First-principles data

1. Hg3SbI3 (Pm, no. 6): mBJ effective mass of electrons 0.12 m_e
2. Ta5VRhSb (Pmm2, no. 25): SevenNet-l3i5 (machine-learned potential) heat of formation -0.17 eV/atom
3. NbRhPtPd (P4mm): DFT (PBEsol) mean atomic volume 15.0 Å3/atom
4. Mo2TiZr2N5 (R3m): DFT (PBEsol) heat of formation -1.29 eV/atom
5. B2 LaAs: RPA@r2SCAN heat of formation -1.22 eV/atom; vs lab value: LaAs (NaCl structure, Fm-3m): formation enthalpy -73 kcal/mol
6. delta-WC: DFT (PBEsol) density of electronic states g(E) within roughly 0.2 eV on either side of the Fermi level 0.146 states/eV per atom, energy difference ΔE with respect to the P4/nmm phase -426.6 meV/atom
7. Fe3Pt12Al (P4/mmm, no. 123): HISS magnetization M 0.48 μ_B/atom
8. Hg3Ag (Pmm2): HSE06 hybrid DFT density of electronic states g(E) within roughly 0.2 eV on either side of the Fermi level 0.270 states/eV per atom, average Fermi velocity 11.09 10⁵ m/s
9. IrPt (R-3m, no. 166): HSE06 hybrid DFT calculated Eg 0.00 eV
10. MgYRh2Sn2 (P-3m1): DFT (PBEsol) mean atomic volume 19.5 Å3/atom
11. ErCoC (P42/mmc, no. 131), uniaxially strained by +0.8% along [100]: MACE-MPA-0 (machine-learned potential) mean atomic volume 14.7 Å3/atom
12. Sc3AlO (Pm-3m, no. 221): r2SCAN meta-GGA νH 0.239, aggregate compressional wave velocity VP 7.560 km s⁻¹, aggregate shear-wave velocity VS 4.426 km s⁻¹, Debye temperature ΘD from the average sound velocity 570.3 K
13. In6IrTeSe (P-62c, no. 190): DFT (PBEsol) mean atomic volume 24.2 Å3/atom
14. Sb3AsSeS2 (Cm, no. 8): rev-vdW-DF2 heat of formation -0.06 eV/atom
15. LaAgSeSO8 (P3m1, no. 156), biaxially strained by +2.4% in the (0001) plane: DFT-LDA calculated Eg 2.73 eV
16. Cd5Sn2S7 (C2/m, no. 12), at p = 2 GPa: DFT (PBEsol) mean atomic volume 20.3 Å3/atom
17. ScMo5 (C2/m, no. 12): MACE-MPA-0 (machine-learned potential) heat of formation 0.01 eV/atom
18. tetragonal CHN (I4mm), at 2 GPa: vdW-DF-cx lowest q = 0 optical phonon frequency ν_opt (minus sign if imaginary) 284.4 cm-1
19. Rb2BaCd2S4 (C2/m, no. 12): PBEsol+D3(BJ) (remark: doubtful) reciprocal of the direction-averaged inverse hole effective mass 1.336 m_e
20. Sc5Sb4Se (I4/m, no. 87), uniaxially strained by +0.75% along [100]: M11-L density of electronic states g(E) within roughly 0.2 eV on either side of the Fermi level 0.350 states/eV per atom
21. Ca3Hf2S7 (I4/mmm, no. 139): MVS reciprocal of the direction-averaged inverse hole effective mass 0.678 m_e
22. ordered Ba0.5Ca0.5MoO4 (I-4, no. 82): DFT (PBEsol) (remark: doubtful) reciprocal of the direction-averaged inverse hole effective mass 2.442 m_e
23. Cd3PCl3 (Pm, no. 6): r2SCAN meta-GGA aggregate shear-wave velocity VS 1.313 km s⁻¹, Debye temperature ΘD from the average sound velocity 140.4 K
24. B2 MnRh: DFT (PBEsol) density of electronic states g(E) within roughly 0.2 eV on either side of the Fermi level 0.757 states/eV per atom, average Fermi velocity 4.191 10⁵ m/s, DOS spin polarization near EF 76.01 %, maximum spin magnetic moment on a single atom 3.311 μB; vs lab value: MnRh (tetragonal CuAu (L1_0) type, P4/mmm): ordered moment 2.3 μB (for Mn, 77 K, neutron diffraction)